Simulation summary

LAK with a full core hole on r²SCAN geometries run on amorphous In-Ga oxide (In:Ga = 2:1), O atom (neighbours In at 2.08 Å (which has 5 O), In at 2.11 Å (5 O), In at 2.18 Å (6 O); 2.24 Å from the defect) at an O vacancy (charge +2; the missing O was bonded to 3 In; nearest metals In at 2.2 Å, In at 2.3 Å, In at 2.5 Å, In at 3.4 Å and In at 3.4 Å) (remark: such values missed their lab check; a learned potential made the glass) finished: chemical shift of the O K absorption edge onset vs. the same atom with the defect absent = -0.06 eV, O K-edge XANES centroid shift (same atom, with defect minus without) = 0.40 eV
HSE run on diamond cubic Si (space group Fd-3m), Sn on Si's site next to interstitial Cr, charge +1, spin 5/2, about C2v symmetry, nucleus: Cr with 9 Si at 2.48 to 2.78 Å and 1 Sn at 2.84 Å, part of the defect and with the most spin (remark: transition-metal guests' couplings missed their lab check; the orbital term is left out, and may be large) finished: ⁵³Cr principal hyperfine coupling constant (smallest in magnitude) = 17.4 MHz, middle ⁵³Cr hyperfine tensor eigenvalue (ordered by absolute value) = 17.5 MHz, strongest principal component of the chromium-53 hyperfine interaction = 17.5 MHz, core contribution to the hyperfine constant A_iso(⁵³Cr) = 42.7 MHz
r²SCAN ΔSCF on r²SCAN+rVV10 geometries run on non-crystalline Ta₂O₅ carrying 4.7 OH per nm² of surface, C atom (in C9H24N3Zr; bonded to 3 H and C; one of 3 alike) of the adsorbed product of the step O-H* + Zr(NEtMe)4 → O-Zr(NEtMe)3* + HNEtMe, coverage 0.79 per nm² (remark: its lab check passed, but had no case like this; one small patch, and a learned potential made the glass; the surface is metastable, as it has a lower form; the product may have lower forms) finished: BE(C 1s) relative to E_vac of the surface prior to adsorption (single-line experimental calibration) = 289.38 eV
LAK on r²SCAN geometries run on amorphous gallium zinc oxide with an atomic Ga:Zn ratio of 2:1, H atom (neighbours Ga at 1.57 Å (which has 3 O), Ga at 1.91 Å (4 O), Zn at 2.24 Å (3 O); nearest O at 2.47 and 2.57 Å; H at 2.18 Å) at an O vacancy holding two H (charge 0; as two H on metals; the missing O was bonded to 2 Ga and 1 Zn; nearest metals Ga at 1.7 Å, Zn at 1.8 Å, Ga at 2.1 Å, Ga at 3.0 Å and Ga at 3.3 Å) (remark: such values missed their lab check, which had only other elements; a learned potential made the glass) finished: quadrupolar coupling C_Q(²H) = 0.092 MHz, quadrupolar asymmetry = 0.04
ωB97M-V with measured sublimation enthalpies run on reaction Rh(cod)Cp(g) + 5/18 (CH3)3CNH2(g) → Rh(s) + cod(g) + 35/18 CH3CCH(g) + 5/18 HCN(g), cod: 1,5-cyclooctadiene (remark: this method missed its lab check) finished: reaction enthalpy at 298 K = 3.01 eV
r²SCAN run on planar-constrained hexagonal h-Al₀.₇₅Sc₀.₂₅N doped with Hf on 6.25% of cation sites and charge-balanced by 2.08% cation vacancies, clamped to the wurtzite phase's (0001) plane at -2% biaxial strain, one quasi-random Al32Sc12Hf3N48 cell (remark: not checked against measurements) finished: total energy relative to the wurtzite-structure film = 325.7 meV per formula unit
r²SCAN run on Si monovacancy near the interface between HfO₂ and Si(001), 4.6 Å into the Si from interface 2, the lower (001) face of Si against HfO2, at a site bonded to 4 Si (remark: one site in one model; one charge is only metastable; a nearby site is lower; a lower state of another sort isn't counted; the defect moves or rebonds away from this site; not converged with the cell's size; the same calculation in HSE06 missed its lab check) finished: energy of the -1/-2 charge transition level above the valence-band maximum of silicon = 0.77 eV
GGA-PBEsol run on alpha-cristobalite SiO₂ (101) surface carrying 4.9 × 10¹⁴ single silanols/cm², band of the Si-O stretch of OH bonded to Hf and Si (one mode per cell) at the reacting site after the step Hf-O-H* + SiH3(NiPr2) → Hf-O-SiH3* + HNiPr2 (earlier: HfCl4 binds at O-H and loses Cl as HCl, then H2O replaces the grafted group's Cl with OH, releasing HCl (three times)), 1.6 nm² cell (remark: such values missed their lab check in r2SCAN+rVV10; the product may have lower forms) finished: ω_harm = 823 1/cm
HSE run on N on O's site with added H near the interface of amorphous Al2O3 on amorphous In3GaZn2O8, 2.4 Å into the amorphous In3GaZn2O8 from interface 1 (remark: one site in one model; not checked against measurements) finished: EB, positive when bound, relative to interstitial H 5.3 Å deep in amorphous In₃GaZn₂O₈, EF = E_CBM of amorphous In₃GaZn₂O₈ = 1.09 eV
r²SCAN run on amorphous In-Ga-Zn-O (In:Ga:Zn = 1:1:2), In atom (with a share of the trapped electrons; neighbours O at 2.12, 2.18 and 2.50 Å; nearest metal Zn at 2.68 Å; 3.03 Å from the defect) at an O vacancy holding one H (charge -1; as H on metal; the missing O was bonded to 2 In and 2 Zn; nearest metals Zn at 1.9 Å, In at 2.1 Å, Zn at 2.7 Å, In at 3.0 Å and Ga at 3.2 Å) (remark: such values missed their lab check, which had only other elements; a learned potential made the glass; metals trap two of the electrons, and in HSE06 such forms are almost never as stable as charge +1) finished: C_Q (e²qQ/h) of ¹¹⁵In = 413 MHz, quadrupolar asymmetry = 0.80
r²SCAN+rVV10 run on AlN(101̄0) fully covered with Al–NH₂ and N–H groups (one adsorbate per top-layer Al or N), band of the bend of NH bonded to Al and Hf (mixed with the symmetric N-C stretch of CH3 bonded to N; the higher in wavenumber of 2 such; one mode per cell) at the reacting site after the step N-H* + Hf(NMe2)4 → N-Hf(NMe2)3* + HNMe2, 0.9 nm² cell (remark: noisy force constants; the product may have lower forms) finished: contrib. of named motion to band = 46 %
HSE run on HfO₂ (hafnium oxide) (space group Pca2₁), strontium substituting for hafnium paired with strontium substituting for hafnium (SrHf–SrHf), in its lowest form at each charge (remark: the supercell may bias an open shell's anisotropy; not checked against measurements) finished: lowest eigenvalue of the elastic dipole tensor in charge state -1, with the Fermi level at the VBM (positive for lattice expansion) = 29.3 eV, intermediate principal value of the elastic dipole tensor (positive = expansive) for charge state -1, Fermi level at the VBM = 40.1 eV, largest principal value of the elastic dipole tensor in charge state -1 with the Fermi level at the VBM (positive for lattice expansion) = 47.6 eV